First-principles data

When an O atom (bonded to 1 In and 2 Ga; 3.05 Å from the defect) at an O vacancy holding one H (charge -1; as H on metal; the missing O was bonded to 2 In and 2 Zn; nearest metals In at 1.7 Å, Zn at 1.8 Å, In at 2.1 Å, Zn at 2.3 Å and Ga at 3.4 Å) in amorphous InGaZnO4 of low density (5.24 g/cm³) is calculated with HSE06 on r2SCAN geometries (remark: such values missed their lab check; a learned potential made the glass; it may ionize in a larger cell; metals trap two of the electrons, and in HSE06 such forms are almost never as stable as charge +1), the ¹⁷O quadrupole coupling constant (C_Q) is 5.22 MHz.